Computed values

WC predicts that the (001) surface of β-cobalt metal (film 6.9 angstroms in thickness) (remark: doubtful: it includes the strain energy of another functional's geometry) has a surface energy γ of 2.93 J/m². When Co (Fm-3m) is measured, the mean surface energy is 2.282 J/m² (high temperature, near melting point).
PBE predicts that Sr₂TiNbO₆ [I4/m] has an enthalpy of formation of -2.98 eV/atom.
PBE predicts that N_O in SrCu₂O₂ [I4₁/amd] (with 12.5% nitrogen) has a net spin magnetisation per cell of 1 μB and a maximum local spin moment of 0.255 μB.
PBE+D3(BJ) predicts that neutral Sb_Bi in BiSbSeTe₂ [R3m] (+2.4% biaxial (0001) strain, 35-atom supercell, elemental reference states) has a defect formation energy of 0.31 eV.